crystal  symmetry  functional  result
Ba3FeTa2O9  P-3m1  r2SCAN+U  free path beyond which half of the heat is carried at 300 K by the Boltzmann equation in r2SCAN+U 25.3 nm; share of the heat-carrying phonons' scattering that is by four-phonon collisions at 300 K by the Boltzmann equation in r2SCAN+U 1.8 %; rise in the lattice thermal conductivity in r2SCAN+U at 300 K with one isotope of each element 0.3 %
La4NaS5  No. 87  r2SCAN+U  free path beyond which half of the heat is carried at 300 K by the Boltzmann equation in r2SCAN+U 114.0 nm; share of the heat-carrying phonons' scattering that is by four-phonon collisions at 300 K by the Boltzmann equation in r2SCAN+U 13.9 %; rise in the lattice thermal conductivity in r2SCAN+U at 300 K with one isotope of each element 0.3 %
MgFeGe2O6  C2/c  r2SCAN+U  free path beyond which half of the heat is carried at 300 K by the Boltzmann equation in r2SCAN+U 71.9 nm; share of the heat-carrying phonons' scattering that is by four-phonon collisions at 300 K by the Boltzmann equation in r2SCAN+U 3.8 %
Mo2MgO4  No. 227  r2SCAN+U  free path beyond which half of the heat is carried at 300 K by the Boltzmann equation in r2SCAN+U 166.7 nm; share of the heat-carrying phonons' scattering that is by four-phonon collisions at 300 K by the Boltzmann equation in r2SCAN+U 19.5 %; rise in the lattice thermal conductivity in r2SCAN+U at 300 K with one isotope of each element 8.15 %